{"compound": "Cs2Ag2PbF6", "space_group": "C2/m", "method": "DFT (r2SCAN)", "average Bader volume per Cs atom [Å^3]": 34.6, "average Bader volume per Ag atom [Å^3]": 21.9, "average Bader volume per Pb atom [Å^3]": 22.0, "average Bader volume per F atom [Å^3]": 16.4}
{"compound": "CaRh2In", "space_group": "P4/mmm", "method": "DFT (r2SCAN)", "average Bader volume per Ca atom [Å^3]": 11.3, "average Bader volume per Rh atom [Å^3]": 20.8, "average Bader volume per In atom [Å^3]": 17.2}
{"compound": "YTa(PO4)2(SO4)", "space_group": "Cc", "method": "DFT (r2SCAN)", "average Bader volume per Y atom [Å^3]": 12.8, "average Bader volume per Ta atom [Å^3]": 9.2, "average Bader volume per P atom [Å^3]": 2.8, "average Bader volume per S atom [Å^3]": 3.4, "average Bader volume per O atom [Å^3]": 16.9}
{"compound": "RbZnNpS3", "space_group": "Cmcm", "method": "r²SCAN+rVV10", "average Bader volume per Rb atom [Å^3]": 27.8, "average Bader volume per Zn atom [Å^3]": 13.1, "average Bader volume per Np atom [Å^3]": 20.6, "average Bader volume per S atom [Å^3]": 32.3}
{"compound": "Y2AgSb4", "space_group": "P-4m2", "method": "r²SCAN+rVV10", "average Bader volume per Y atom [Å^3]": 16.6, "average Bader volume per Ag atom [Å^3]": 22.4, "average Bader volume per Sb atom [Å^3]": 32.1}
{"compound": "Tb(CH3ON)2(HCO2)3", "space_group": "C2", "method": "DFT (r2SCAN)", "average Bader volume per N atom [Å^3]": 16.9, "average Bader volume per H atom [Å^3]": 4.7, "average Bader volume per Tb atom [Å^3]": 13.5, "average Bader volume per C atom [Å^3]": 6.3, "average Bader volume per O atom [Å^3]": 15.7}
{"compound": "SrCo2Si", "space_group": "P63/mmc", "method": "DFT (r2SCAN)", "average Bader volume per Sr atom [Å^3]": 21.1, "average Bader volume per Co atom [Å^3]": 17.1, "average Bader volume per Si atom [Å^3]": 22.4}
{"compound": "Sr3LaMg4", "space_group": "P4/mmm", "method": "DFT (r2SCAN)", "average Bader volume per Sr atom [Å^3]": 25.5, "average Bader volume per La atom [Å^3]": 34.8, "average Bader volume per Mg atom [Å^3]": 43.3}
{"compound": "K2FeIrO6", "space_group": "Fm-3m", "method": "r²SCAN+U", "average Bader volume per K atom [Å^3]": 15.1, "average Bader volume per Fe atom [Å^3]": 7.6, "average Bader volume per Ir atom [Å^3]": 9.9, "average Bader volume per O atom [Å^3]": 12.1}
{"compound": "Ca3Ag2Si4O14", "space_group": "C2/c", "method": "DFT (r2SCAN)", "average Bader volume per Ag atom [Å^3]": 13.5, "average Bader volume per Ca atom [Å^3]": 12.6, "average Bader volume per Si atom [Å^3]": 2.8, "average Bader volume per O atom [Å^3]": 15.2}
{"compound": "Sr2RhPdBi2", "space_group": "Ibam", "method": "r²SCAN+rVV10", "average Bader volume per Sr atom [Å^3]": 21.1, "average Bader volume per Rh atom [Å^3]": 22.0, "average Bader volume per Pd atom [Å^3]": 21.9, "average Bader volume per Bi atom [Å^3]": 38.7}
{"compound": "C10H6Br6HgN2", "space_group": "C2/m", "method": "r²SCAN+rVV10", "average Bader volume per Hg atom [Å^3]": 19.9, "average Bader volume per C atom [Å^3]": 10.1, "average Bader volume per N atom [Å^3]": 13.9, "average Bader volume per H atom [Å^3]": 5.8, "average Bader volume per Br atom [Å^3]": 35.9}
{"compound": "Na3RaAs2", "space_group": "Immm", "method": "r²SCAN+rVV10", "average Bader volume per Na atom [Å^3]": 11.0, "average Bader volume per Ra atom [Å^3]": 34.9, "average Bader volume per As atom [Å^3]": 50.0}
{"compound": "Mg5RhAu2", "space_group": "Pbam", "method": "DFT (r2SCAN)", "average Bader volume per Mg atom [Å^3]": 6.2, "average Bader volume per Rh atom [Å^3]": 36.5, "average Bader volume per Au atom [Å^3]": 35.9}
{"compound": "Zr3C2P", "space_group": "P63/mmc", "method": "DFT (r2SCAN)", "average Bader volume per Zr atom [Å^3]": 12.2, "average Bader volume per C atom [Å^3]": 15.3, "average Bader volume per P atom [Å^3]": 22.0}
{"compound": "Rb3AlH6", "space_group": "Fm-3m", "method": "DFT (r2SCAN)", "average Bader volume per Rb atom [Å^3]": 27.8, "average Bader volume per Al atom [Å^3]": 4.7, "average Bader volume per H atom [Å^3]": 13.8}